Calculated properties

Task: estimate the DFT (LDA) result for Y2ZrIr3 (space group P4/mmm, No. 123) (-1% biaxial strain in the (001) plane) (remark: doubtful).
Answer: density of states within about 0.2 eV of the Fermi level 0.441 states/eV per atom

Task: estimate the DFT-r2SCAN result for Al7P4As3 (space group R3m, No. 160).
Answer: hole mass (harmonic mean over directions) 0.417 m_e

Q: What does DFT-r2SCAN give for BeHg3S4 (space group P-43m, No. 215)?
A: The electron effective mass is 0.11 m_e.

Task: estimate the PET-OMat-S (machine-learned potential) result for BeCdHgSe3 (space group P3m1, No. 156) (-0.5% biaxial strain in the (0001) plane).
Answer: volume 26 Å³/atom